Relaxed structures from a DFT study of these cases:
- MoO2Cl2 adsorbed on a full inhibitor layer of benzoic acid (bound by PhCOOH + OH* → C7H5O2* + H2O; 3.4 per nm²) on amorphous SiO2 with 4.1 OH per nm²
- the reaction [C7H5O2]* + MoO2Cl2 → Cl* + [C7H5O2]MoO2Cl at a full inhibitor layer of benzoic acid (bound by PhCOOH + OH* → C7H5O2* + H2O; 3.4 per nm²) on amorphous SiO2 with 4.1 OH per nm²
- the reaction O-H* + MoO2Cl2 → O-MoO2Cl* + HCl at a full inhibitor layer of benzoic acid (bound by PhCOOH + OH* → C7H5O2* + H2O; 3.4 per nm²) on amorphous SiO2 with 4.1 OH per nm²
- MoO2Cl2 adsorbed on a full inhibitor layer of benzoic acid (bound by PhCOOH + OH* → C7H5O2* + H2O; 3.4 per nm²), less one molecule per cell, on amorphous SiO2 with 4.1 OH per nm²
- the reaction O-H* + MoO2Cl2 → O-MoO2Cl* + HCl at a full inhibitor layer of benzoic acid (bound by PhCOOH + OH* → C7H5O2* + H2O; 3.4 per nm²), less one molecule per cell, on amorphous SiO2 with 4.1 OH per nm²
- the reaction [C7H5O2]* + MoO2Cl2 → Cl* + [C7H5O2]MoO2Cl at a full inhibitor layer of benzoic acid (bound by PhCOOH + OH* → C7H5O2* + H2O; 3.4 per nm²), less one molecule per cell, on amorphous SiO2 with 4.1 OH per nm²

They can include metastable forms and reference structures, such as a clean host or a free molecule. Learned potentials proposed many of the starting structures, and made any amorphous part.

A slab (C35Cl2H32MoO67Si29), relaxed in r2SCAN+rVV10 with the first 34 atoms held:
166
Lattice="12.0481 0 0 -0.1842 12.0409 0 0 0 30" pbc="T T F"
H 6.495 8.504 6
H 1.397 2.37 6.221
H 5.891 4.253 6.189
H 11.44 11.547 6.236
O 0.269 11.591 6.618
O 0.771 2.226 6.933
O 8.161 3.645 7.092
H 10.633 4.226 7.212
Si 6.606 3.958 7.436
Si 6.571 8.685 7.449
Si 0.771 0.764 7.654
O 7.192 10.182 7.744
H 2.94 4.14 7.884
Si 9.444 3.98 8.027
O 5.941 2.668 8.148
O 7.549 7.546 8.092
O 5.076 8.57 8.086
O 2.237 0.405 8.21
O 6.488 5.182 8.481
O 9.145 0.083 8.704
O 11.695 0.874 8.784
O 9.067 5.368 8.81
O 3.884 10.753 8.875
O 9.703 2.679 8.951
Si 7.654 6.183 8.968
Si 7.948 10.878 9.001
Si 3.326 0.06 9.346
Si 10.2 1.178 9.301
Si 4.285 9.267 9.312
O 8.806 9.659 9.647
O 2.968 8.441 9.835
O 6.863 11.426 10.101
O 5.329 9.28 10.562
O 2.308 11.819 10.685
Si 3.003 4.3 9.323
O 3.001 5.894 9.463
O 4.468 1.165 9.663
Si 5.346 2.523 9.652
O 4.369 3.751 9.984
O 1.793 3.574 10.122
O 7.318 6.466 10.519
Si 2.852 7.022 10.579
O 6.533 2.649 10.752
O 10.342 1.107 10.905
Si 9.224 9.492 11.209
O 1.416 6.776 11.298
O 10.704 10.033 11.496
O 11.744 3.297 11.553
O 4.144 7.034 11.575
O 9.039 3.206 11.696
Si 1.316 3.317 11.651
O 9.028 7.983 11.727
Si 7.128 11.491 11.718
Si 10.447 2.402 11.887
Si 7.6 2.491 11.947
Si 4.985 8.392 11.921
Si 7.689 7.093 11.953
Si 2.004 0.292 12.132
O 7.894 0.904 12.07
O 8.233 10.4 12.091
O 1.959 1.921 12.205
O 0.326 11.818 12.403
O 6.43 7.967 12.519
O 1.774 4.565 12.603
Si 1.242 6.096 12.773
Si 11.386 10.632 12.834
O 5.958 11.209 12.808
O 4.001 9.252 12.873
O 8.059 5.953 13.018
O 2.77 11.629 13.242
O 10.673 1.874 13.384
O 7.094 2.915 13.426
O 11.788 6.033 13.414
O 0.148 9.366 13.431
O 1.962 7.247 13.685
Si 3.362 10.285 13.941
O 10.31 11.301 13.878
Si 10.216 0.77 14.448
Si 1.145 8.49 14.36
Si 5.897 11.409 14.435
O 5.542 5.547 14.532
Si 8.59 5.724 14.513
O 9.208 4.239 14.608
O 6.099 0.943 14.733
Si 7.318 1.994 14.742
O 8.684 1.119 14.85
Si 11.343 6.466 14.921
O 9.769 6.788 14.899
O 2.263 9.53 14.87
O 4.527 10.752 14.938
O 7.123 10.61 15.239
O 0.155 7.757 15.431
H 9.458 3.895 15.488
O 1.635 4.944 15.538
C 6.082 6.065 15.474
O 7.438 6.058 15.643
H 3.495 6.46 15.595
H 1.609 1.032 15.744
O 11.253 0.992 15.695
H 9.125 9.162 15.775
O 7.05 2.892 16.101
O 11.539 5.287 16.078
C 0.717 4.758 16.307
C 3.987 6.87 16.467
C 1.723 0.444 16.646
H 3.872 0.421 16.571
C 5.376 6.765 16.57
C 7.044 10.78 16.592
C 9.041 9.264 16.849
C 11.272 0.383 16.912
O 9.062 3.204 17.044
C 2.988 0.105 17.108
C 7.847 3.253 17.112
O 6.201 11.503 17.08
H 2.893 3.6 17.225
H 10.757 8.047 17.29
C 0.591 0.047 17.359
H 5.174 3.578 17.427
H 2.188 7.579 17.394
C 8.027 10.043 17.399
O 10.264 0.15 17.529
C 0.816 3.967 17.548
C 3.265 7.485 17.477
C 6.041 7.285 17.681
C 9.944 8.632 17.695
H 7.118 7.201 17.754
C 2.056 3.431 17.891
H 10.801 4.163 18.089
C 7.127 3.774 18.286
C 5.738 3.903 18.292
C 2.94 11.385 18.263
C 11.759 3.756 18.373
C 0.548 11.34 18.531
C 3.926 7.984 18.595
H 3.934 11.107 18.595
C 5.31 7.889 18.694
C 7.915 10.188 18.783
C 1.812 10.984 18.975
C 2.19 2.685 19.053
O 0.557 6.711 19.069
C 9.824 8.775 19.071
H 11.703 11.044 19.068
H 7.125 10.817 19.173
H 3.149 2.255 19.311
H 8.951 4.104 19.36
C 7.874 4.207 19.385
C 5.106 4.481 19.381
H 4.034 4.624 19.366
H 3.361 8.464 19.387
C 11.894 2.996 19.526
H 5.825 8.282 19.562
C 8.808 9.55 19.621
H 10.54 8.297 19.725
C 1.085 2.461 19.866
H 1.913 10.394 19.879
H 11.029 2.803 20.149
C 7.234 4.763 20.479
C 5.85 4.906 20.474
Mo 0.606 6.646 20.742
H 8.729 9.664 20.696
H 1.188 1.859 20.761
H 7.812 5.099 21.331
H 5.352 5.367 21.319
O 0.792 8.228 21.273
Cl 2.37 5.457 21.464
Cl 10.711 5.844 21.555

A slab (C35Cl2H32MoO67Si29), relaxed in r2SCAN+rVV10 with the first 34 atoms held:
166
Lattice="12.0481 0 0 -0.1842 12.0409 0 0 0 30" pbc="T T F"
H 6.495 8.504 6
H 1.397 2.37 6.221
H 5.891 4.253 6.189
H 11.44 11.547 6.236
O 0.269 11.591 6.618
O 0.771 2.226 6.933
O 8.161 3.645 7.092
H 10.633 4.226 7.212
Si 6.606 3.958 7.436
Si 6.571 8.685 7.449
Si 0.771 0.764 7.654
O 7.192 10.182 7.744
H 2.94 4.14 7.884
Si 9.444 3.98 8.027
O 5.941 2.668 8.148
O 7.549 7.546 8.092
O 5.076 8.57 8.086
O 2.237 0.405 8.21
O 6.488 5.182 8.481
O 9.145 0.083 8.704
O 11.695 0.874 8.784
O 9.067 5.368 8.81
O 3.884 10.753 8.875
O 9.703 2.679 8.951
Si 7.654 6.183 8.968
Si 7.948 10.878 9.001
Si 3.326 0.06 9.346
Si 10.2 1.178 9.301
Si 4.285 9.267 9.312
O 8.806 9.659 9.647
O 2.968 8.441 9.835
O 6.863 11.426 10.101
O 5.329 9.28 10.562
O 2.308 11.819 10.685
Si 3.002 4.301 9.324
O 3.002 5.895 9.463
O 4.467 1.165 9.662
Si 5.345 2.523 9.651
O 4.368 3.751 9.983
O 1.793 3.576 10.125
O 7.317 6.469 10.518
Si 2.853 7.022 10.58
O 6.531 2.649 10.751
O 10.341 1.108 10.904
Si 9.227 9.493 11.209
O 1.416 6.776 11.298
O 10.707 10.037 11.498
O 11.744 3.297 11.552
O 4.144 7.035 11.576
O 9.034 3.21 11.687
Si 1.317 3.317 11.654
O 9.029 7.984 11.726
Si 7.13 11.491 11.717
Si 10.443 2.408 11.882
Si 7.598 2.493 11.945
Si 4.986 8.393 11.922
Si 7.69 7.093 11.951
Si 2.009 0.291 12.136
O 7.89 0.906 12.072
O 8.238 10.404 12.09
O 1.961 1.921 12.208
O 0.332 11.818 12.413
O 6.431 7.966 12.52
O 1.772 4.566 12.606
Si 1.239 6.098 12.774
Si 11.384 10.637 12.84
O 5.962 11.195 12.806
O 4.001 9.25 12.877
O 8.06 5.948 13.011
O 2.782 11.629 13.243
O 10.656 1.883 13.38
O 7.093 2.922 13.423
O 11.786 6.032 13.413
O 0.139 9.37 13.441
O 1.955 7.25 13.688
Si 3.368 10.284 13.947
O 10.304 11.31 13.879
Si 10.203 0.78 14.445
Si 1.14 8.493 14.367
Si 5.904 11.405 14.431
O 5.554 5.494 14.518
Si 8.582 5.724 14.51
O 9.191 4.236 14.618
O 6.087 0.944 14.705
Si 7.303 2 14.74
O 8.674 1.131 14.858
Si 11.338 6.467 14.919
O 9.764 6.788 14.888
O 2.261 9.534 14.871
O 4.542 10.739 14.944
O 7.135 10.617 15.241
O 0.147 7.758 15.436
H 9.437 3.898 15.502
C 6.072 6.041 15.456
H 3.48 6.378 15.542
H 1.595 1.18 15.628
O 1.616 4.936 15.55
O 7.427 6.072 15.633
O 11.255 1.022 15.679
H 9.049 9.044 15.802
O 7.004 2.894 16.097
O 11.519 5.286 16.077
C 0.693 4.752 16.314
H 3.919 0.713 16.362
C 3.952 6.813 16.412
C 1.781 0.571 16.504
C 5.341 6.738 16.534
C 7.084 10.817 16.591
C 11.353 0.299 16.824
C 3.08 0.314 16.917
C 8.936 9.129 16.874
O 9.005 3.198 17.06
C 7.79 3.268 17.112
O 6.306 11.615 17.072
C 0.703 0.06 17.231
H 2.873 3.647 17.279
H 2.127 7.496 17.304
H 10.477 7.703 17.34
C 3.203 7.429 17.401
C 7.989 9.996 17.409
O 10.196 11.939 17.414
H 5.108 3.505 17.459
C 0.781 3.955 17.551
C 5.98 7.286 17.647
H 7.056 7.22 17.739
C 9.727 8.374 17.732
C 2.023 3.441 17.918
H 10.747 4.086 18.04
C 3.126 11.575 18.043
C 11.708 3.698 18.34
C 7.065 3.82 18.27
C 5.672 3.893 18.298
H 4.146 11.362 18.34
C 0.751 11.331 18.372
C 3.841 7.964 18.517
C 5.224 7.893 18.639
C 7.848 10.123 18.793
C 2.052 11.074 18.775
O 0.387 6.803 18.906
H -0.101 10.947 18.922
C 2.143 2.673 19.066
C 9.559 8.479 19.107
H 7.115 10.821 19.174
H 3.106 2.265 19.345
C 7.812 4.334 19.333
H 8.892 4.278 19.292
H 3.259 8.451 19.29
C 5.034 4.483 19.378
H 3.958 4.576 19.392
C 11.828 2.907 19.473
H 5.718 8.309 19.508
C 8.624 9.358 19.643
H 2.231 10.481 19.663
C 1.022 2.398 19.839
H 10.156 7.864 19.77
H 10.95 2.678 20.065
C 7.17 4.913 20.415
C 5.78 4.988 20.435
Mo 0.714 6.533 20.527
O 2.056 5.532 20.608
H 1.114 1.773 20.719
H 8.506 9.444 20.717
H 7.75 5.315 21.236
H 5.272 5.457 21.27
Cl 1.193 8.49 21.539
Cl 10.988 5.604 21.563

A slab (C35Cl2H32MoO67Si29), relaxed in r2SCAN+rVV10 with the first 34 atoms held:
166
Lattice="12.0481 0 0 -0.1842 12.0409 0 0 0 30" pbc="T T F"
H 6.495 8.504 6
H 1.397 2.37 6.221
H 5.891 4.253 6.189
H 11.44 11.547 6.236
O 0.269 11.591 6.618
O 0.771 2.226 6.933
O 8.161 3.645 7.092
H 10.633 4.226 7.212
Si 6.606 3.958 7.436
Si 6.571 8.685 7.449
Si 0.771 0.764 7.654
O 7.192 10.182 7.744
H 2.94 4.14 7.884
Si 9.444 3.98 8.027
O 5.941 2.668 8.148
O 7.549 7.546 8.092
O 5.076 8.57 8.086
O 2.237 0.405 8.21
O 6.488 5.182 8.481
O 9.145 0.083 8.704
O 11.695 0.874 8.784
O 9.067 5.368 8.81
O 3.884 10.753 8.875
O 9.703 2.679 8.951
Si 7.654 6.183 8.968
Si 7.948 10.878 9.001
Si 3.326 0.06 9.346
Si 10.2 1.178 9.301
Si 4.285 9.267 9.312
O 8.806 9.659 9.647
O 2.968 8.441 9.835
O 6.863 11.426 10.101
O 5.329 9.28 10.562
O 2.308 11.819 10.685
Si 3 4.3 9.326
O 2.986 5.893 9.479
O 4.469 1.166 9.663
Si 5.35 2.524 9.657
O 4.37 3.752 9.984
O 1.792 3.568 10.121
O 7.3 6.477 10.512
Si 2.845 7.028 10.59
O 6.528 2.65 10.769
O 10.342 1.102 10.903
Si 9.222 9.48 11.208
O 1.412 6.799 11.318
O 10.708 10.014 11.477
O 11.741 3.293 11.55
O 4.137 7.041 11.585
O 9.042 3.2 11.7
Si 1.313 3.317 11.652
O 9.018 7.971 11.728
Si 7.131 11.484 11.721
Si 10.449 2.395 11.888
Si 4.977 8.403 11.925
Si 7.606 2.483 11.957
Si 7.67 7.091 11.95
Si 2.005 0.299 12.13
O 7.9 0.896 12.063
O 8.236 10.392 12.092
O 1.965 1.927 12.207
O 0.322 11.828 12.372
O 6.418 7.974 12.527
O 1.76 4.57 12.6
Si 1.226 6.096 12.782
Si 11.416 10.614 12.8
O 5.969 11.205 12.826
O 3.992 9.267 12.872
O 7.994 5.928 13.005
O 0.225 9.358 13.35
O 2.759 11.637 13.252
O 10.683 1.852 13.378
O 11.766 6.048 13.404
O 7.13 2.885 13.452
O 1.966 7.206 13.728
Si 3.36 10.296 13.949
O 10.351 11.262 13.87
Si 1.161 8.488 14.346
Si 10.254 0.731 14.435
Si 8.546 5.752 14.504
Si 5.907 11.397 14.456
O 9.211 4.296 14.629
O 5.607 5.118 14.71
O 6.127 0.929 14.768
O 8.72 1.052 14.842
Si 7.367 1.96 14.758
O 9.704 6.872 14.81
Si 11.271 6.527 14.882
O 2.267 9.529 14.878
O 4.523 10.762 14.948
O 7.127 10.589 15.262
O 0.103 7.811 15.385
H 9.425 3.945 15.526
C 6.06 5.882 15.522
O 1.422 4.718 15.594
O 7.4 6.124 15.629
O 11.311 0.964 15.666
H 1.66 1.126 15.702
H 3.436 5.863 15.705
H 9.18 9.198 15.775
O 11.41 5.423 16.108
O 7.259 2.796 16.172
C 0.526 4.8 16.404
C 3.874 6.537 16.429
H 3.943 0.638 16.547
C 5.262 6.664 16.486
C 7.075 10.775 16.615
C 1.797 0.639 16.66
C 9.122 9.32 16.85
C 11.348 0.492 16.935
O 9.316 3.157 16.995
C 3.074 0.377 17.137
O 6.215 11.471 17.113
C 8.167 2.796 17.17
H 2 7.177 17.253
C 3.079 7.271 17.297
H 10.855 8.126 17.26
C 0.68 0.28 17.42
C 5.851 7.525 17.415
C 8.107 10.091 17.41
H 2.537 3.466 17.472
H 6.929 7.615 17.454
O 10.349 0.268 17.572
C 10.051 8.71 17.684
C 0.582 4.28 17.782
H 5.582 2.345 17.889
C 1.732 3.598 18.183
C 3.664 8.135 18.215
C 5.049 8.26 18.275
H 10.697 5.014 18.367
C 3.057 11.785 18.364
C 7.651 2.353 18.472
C 6.286 2.167 18.692
C 11.587 4.489 18.688
H 4.059 11.548 18.701
C 0.668 11.713 18.666
C 8.035 10.259 18.796
H 3.04 8.713 18.887
H 5.504 8.934 18.991
C 9.966 8.862 19.063
C 1.945 11.445 19.133
H 7.253 10.89 19.2
H 11.834 11.444 19.236
H 9.628 2.224 19.281
O 4.372 4.964 19.256
C 8.573 2.102 19.49
C 1.828 3.11 19.476
C 8.957 9.641 19.621
H 10.696 8.377 19.702
H 2.713 2.567 19.781
C 5.848 1.755 19.942
C 11.697 4.011 19.986
H 4.79 1.608 20.121
H 2.077 10.957 20.093
C 0.789 3.317 20.378
Cl 7.39 5.451 20.355
C 8.129 1.671 20.73
H 10.889 4.176 20.69
Mo 5.159 5.392 20.671
H 8.896 9.771 20.695
C 6.767 1.505 20.958
O 4.615 6.92 21.096
H 0.871 2.937 21.39
H 8.843 1.461 21.517
H 6.416 1.176 21.93
Cl 4.525 3.993 22.329

A slab (C35H32O65Si29), relaxed in r2SCAN+rVV10 with the first 34 atoms held:
161
Lattice="12.0481 0 0 -0.1842 12.0409 0 0 0 30" pbc="T T F"
H 6.495 8.504 6
H 1.397 2.37 6.221
H 5.891 4.253 6.189
H 11.44 11.547 6.236
O 0.269 11.591 6.618
O 0.771 2.226 6.933
O 8.161 3.645 7.092
H 10.633 4.226 7.212
Si 6.606 3.958 7.436
Si 6.571 8.685 7.449
Si 0.771 0.764 7.654
O 7.192 10.182 7.744
H 2.94 4.14 7.884
Si 9.444 3.98 8.027
O 5.941 2.668 8.148
O 7.549 7.546 8.092
O 5.076 8.57 8.086
O 2.237 0.405 8.21
O 6.488 5.182 8.481
O 9.145 0.083 8.704
O 11.695 0.874 8.784
O 9.067 5.368 8.81
O 3.884 10.753 8.875
O 9.703 2.679 8.951
Si 7.654 6.183 8.968
Si 7.948 10.878 9.001
Si 3.326 0.06 9.346
Si 10.2 1.178 9.301
Si 4.285 9.267 9.312
O 8.806 9.659 9.647
O 2.968 8.441 9.835
O 6.863 11.426 10.101
O 5.329 9.28 10.562
O 2.308 11.819 10.685
Si 3.007 4.305 9.325
O 3.013 5.9 9.46
O 4.469 1.165 9.664
Si 5.352 2.523 9.657
O 4.37 3.749 9.984
O 1.792 3.602 10.136
O 7.315 6.466 10.517
Si 2.856 7.023 10.58
O 6.536 2.656 10.762
O 10.345 1.109 10.907
Si 9.222 9.479 11.203
O 1.417 6.777 11.297
O 10.713 10.017 11.438
O 11.744 3.301 11.557
O 4.143 7.038 11.581
O 9.044 3.2 11.722
Si 1.316 3.33 11.662
O 9.025 7.972 11.732
Si 7.128 11.487 11.722
Si 10.455 2.398 11.898
Si 4.989 8.394 11.922
Si 7.599 2.491 11.965
Si 7.685 7.079 11.956
Si 2.013 0.308 12.128
O 7.891 0.902 12.066
O 8.234 10.391 12.083
O 1.969 1.935 12.201
O 0.331 11.835 12.378
O 6.43 7.962 12.522
O 1.755 4.574 12.631
Si 1.231 6.108 12.773
Si 11.396 10.632 12.765
O 5.967 11.203 12.825
O 4.005 9.26 12.871
O 8.029 5.92 13.015
O 2.783 11.649 13.237
O 0.187 9.376 13.346
O 10.705 1.87 13.398
O 7.101 2.92 13.445
O 11.777 6.068 13.415
O 1.967 7.242 13.695
O 10.283 11.282 13.773
Si 3.381 10.307 13.931
Si 1.158 8.519 14.315
Si 10.195 0.724 14.401
Si 8.542 5.793 14.534
Si 5.91 11.41 14.456
O 5.485 5.548 14.602
O 6.103 0.941 14.753
O 8.685 1.115 14.8
Si 7.318 2.002 14.768
O 9.132 4.307 14.762
O 9.718 6.892 14.818
O 2.257 9.567 14.847
Si 11.287 6.565 14.889
O 4.533 10.754 14.951
O 7.175 10.659 15.241
C 6.025 6.228 15.436
O 0.134 7.836 15.383
H 9.753 4.088 15.473
O 7.378 6.263 15.594
O 11.184 0.673 15.712
H 3.417 6.375 15.75
H 9.387 9.495 15.711
O 1.536 4.952 15.886
H 1.25 11.923 15.896
O 7.096 2.924 16.112
O 11.415 5.464 16.106
C 3.929 7.031 16.442
C 5.322 7.094 16.409
C 11.551 1.629 16.583
O 11.016 2.714 16.644
C 0.581 5.11 16.608
C 7.193 10.934 16.583
C 9.477 9.864 16.725
C 1.584 0.291 16.887
H 11.45 9.087 17.023
O 6.246 11.47 17.115
H 3.28 11.342 17.189
C 7.6 2.684 17.349
H 5.366 4.26 17.253
C 6.009 7.922 17.298
H 7.09 7.957 17.271
C 8.43 10.583 17.3
C 0.65 1.192 17.408
H 2.145 7.738 17.399
C 3.228 7.789 17.368
C 10.633 9.637 17.464
O 8.405 1.818 17.58
C 2.53 11.996 17.617
H 2.711 4.671 18.091
C 0.603 5.022 18.08
C 5.911 4.351 18.186
C 5.301 8.684 18.216
H 10.541 5.329 18.346
C 3.912 8.616 18.254
C 7.075 3.609 18.377
C 8.539 11.052 18.613
C 0.832 1.72 18.685
C 1.83 4.808 18.706
C 11.491 5.176 18.841
C 10.748 10.127 18.759
C 2.888 0.48 18.894
H 5.834 9.34 18.894
H 4.572 5.797 19.034
H 3.359 9.215 18.969
H 7.719 11.623 19.026
H 0.101 2.416 19.079
C 5.462 5.199 19.19
H 11.664 9.961 19.314
C 9.696 10.83 19.338
C 1.94 1.345 19.432
H 3.775 0.226 19.462
C 7.783 3.712 19.577
H 8.682 3.12 19.7
C 1.901 4.761 20.09
C 11.564 5.113 20.224
H 9.786 11.217 20.346
H 2.078 1.751 20.427
C 6.174 5.311 20.378
H 2.856 4.591 20.574
C 7.335 4.566 20.572
C 0.744 4.91 20.849
H 10.664 5.227 20.815
H 5.829 5.988 21.151
H 7.888 4.655 21.5
H 0.799 4.866 21.931

A slab (C35Cl2H32MoO67Si29), relaxed in r2SCAN+rVV10 with the first 34 atoms held:
166
Lattice="12.0481 0 0 -0.1842 12.0409 0 0 0 30" pbc="T T F"
H 6.495 8.504 6
H 1.397 2.37 6.221
H 5.891 4.253 6.189
H 11.44 11.547 6.236
O 0.269 11.591 6.618
O 0.771 2.226 6.933
O 8.161 3.645 7.092
H 10.633 4.226 7.212
Si 6.606 3.958 7.436
Si 6.571 8.685 7.449
Si 0.771 0.764 7.654
O 7.192 10.182 7.744
H 2.94 4.14 7.884
Si 9.444 3.98 8.027
O 5.941 2.668 8.148
O 7.549 7.546 8.092
O 5.076 8.57 8.086
O 2.237 0.405 8.21
O 6.488 5.182 8.481
O 9.145 0.083 8.704
O 11.695 0.874 8.784
O 9.067 5.368 8.81
O 3.884 10.753 8.875
O 9.703 2.679 8.951
Si 7.654 6.183 8.968
Si 7.948 10.878 9.001
Si 3.326 0.06 9.346
Si 10.2 1.178 9.301
Si 4.285 9.267 9.312
O 8.806 9.659 9.647
O 2.968 8.441 9.835
O 6.863 11.426 10.101
O 5.329 9.28 10.562
O 2.308 11.819 10.685
Si 2.99 4.309 9.331
O 2.974 5.903 9.472
O 4.475 1.167 9.663
Si 5.354 2.529 9.67
O 4.361 3.753 9.979
O 1.776 3.623 10.161
O 7.322 6.433 10.529
Si 2.838 7.029 10.593
O 6.509 2.677 10.826
O 10.311 1.08 10.91
Si 9.24 9.474 11.192
O 1.404 6.802 11.333
O 10.745 9.973 11.389
O 11.729 3.246 11.584
O 4.139 7.028 11.574
Si 1.3 3.327 11.684
O 9.015 7.97 11.715
Si 7.135 11.464 11.718
O 9.045 3.174 11.757
Si 10.444 2.344 11.924
Si 4.969 8.397 11.914
Si 7.592 2.483 12.019
Si 7.669 7.093 11.951
Si 2.016 0.324 12.125
O 7.842 0.89 12.099
O 8.292 10.422 12.077
O 1.997 1.953 12.205
O 0.313 11.864 12.233
O 6.42 7.991 12.496
O 1.663 4.585 12.669
Si 11.479 10.612 12.674
Si 1.166 6.128 12.801
O 5.981 11.107 12.802
O 3.961 9.233 12.858
O 7.984 6.005 13.106
O 0.356 9.385 13.172
O 2.807 11.637 13.187
O 10.67 1.819 13.438
O 11.699 6.148 13.44
O 7.222 2.886 13.56
O 1.938 7.2 13.762
O 10.39 11.191 13.757
Si 3.366 10.308 13.914
Si 1.184 8.555 14.284
Si 10.251 0.601 14.416
Si 5.933 11.295 14.432
O 6.143 0.827 14.732
Si 8.253 6.327 14.668
O 9.634 7.194 14.741
O 8.731 0.959 14.835
Si 7.37 1.859 14.814
O 5.485 5.795 14.75
O 1.053 0.512 14.909
Si 11.174 6.766 14.863
O 2.267 9.58 14.861
O 4.537 10.705 14.927
O 7.191 10.524 15.205
O 0.051 8.024 15.316
O 7.077 7.253 15.375
C 5.818 6.712 15.462
O 8.47 5.023 15.597
H 10.338 3.374 15.683
H 3.214 6.381 15.725
H 9.57 9.756 15.672
C 0.376 0.535 15.912
O 11.077 0.641 15.851
O 1.208 4.671 16.091
O 11.278 5.743 16.144
O 7.144 2.656 16.229
H 2.922 0.233 16.518
C 3.607 7.037 16.49
C 4.971 7.333 16.495
H 4.89 3.472 16.642
C 7.118 10.663 16.568
C 0.32 5.166 16.735
C 9.499 9.841 16.749
Cl 10.152 3.112 16.932
H 11.538 9.291 17.106
O 6.131 11.136 17.084
C 0.923 0.447 17.276
C 8.303 10.246 17.335
C 2.306 0.279 17.408
C 7.048 1.995 17.448
H 1.721 7.395 17.444
Mo 8.36 5.155 17.531
C 2.785 7.591 17.457
C 5.51 8.129 17.502
H 6.578 8.295 17.532
C 10.596 9.569 17.557
C 4.878 3.219 17.694
O 7.908 1.241 17.815
O 6.71 5.319 17.767
O 8.958 6.696 17.834
H 3.137 4.386 18.104
C 5.888 2.425 18.238
C 0.222 5.179 18.212
H 11.085 0.615 18.296
H 11.36 7.122 18.314
C 0.108 0.505 18.408
H 1.065 3.213 18.404
C 3.319 8.411 18.447
C 3.897 3.738 18.523
C 4.685 8.664 18.478
C 2.872 0.169 18.666
C 8.202 10.339 18.727
H 3.944 0.039 18.76
C 0.662 4.069 18.932
C 11.728 6.277 18.879
C 10.489 9.654 18.938
H 2.668 8.847 19.197
H 7.267 10.681 19.152
H 5.108 9.288 19.256
Cl 8.88 4.049 19.505
C 9.286 10.028 19.528
C 5.886 2.111 19.599
H 11.356 9.446 19.556
C 0.684 0.403 19.667
C 2.06 0.236 19.795
C 3.92 3.461 19.884
H 6.689 1.5 19.992
C 0.536 4.054 20.313
C 11.649 6.274 20.263
C 4.902 2.632 20.421
H 0.054 0.446 20.548
H 3.173 3.901 20.532
H 9.201 10.096 20.606
H 2.505 0.159 20.781
H 11.228 7.13 20.778
H 0.837 3.172 20.865
C 0.018 5.159 20.98
H 4.914 2.419 21.484
H -0.076 5.143 22.06
